Simulation summary

CsTiSeS2 in P-1; AM05; harmonic average of the effective mass of holes over crystal directions: 1.298 m_0
ordered Hf₂Pt₂Al₀.₅In₀.₅Sb in I4̄; r2SCAN; harmonic average of the effective mass of holes over crystal directions: 0.451 m_0; Hill shear modulus: 70.18 GPa; VRH Young's modulus: 182.4 GPa; mixing energy relative to Hf₂Pt₂InSb and Hf₂Pt₂AlSb in the I4̄2d structure: -1.112 meV/atom; isotropic Poisson ratio (VRH): 0.299; polycrystalline P-wave velocity: 4.431 km s⁻¹
yttrium scandium indium nitride YScInN₃ in P4/nmm; PBEsol; harmonic average of the effective mass of holes over crystal directions: 0.380 m_0; Hill shear modulus: 118.3 GPa; VRH Young's modulus: 291.1 GPa; C11: 344.9 GPa; C12: 77.99 GPa
barium lanthanum iron oxide Ba₂LaFeO₆ in Fm3̄m; r2SCAN (remark: not the ground state; doubtful); harmonic average of the effective mass of holes over crystal directions: 1.757 m_0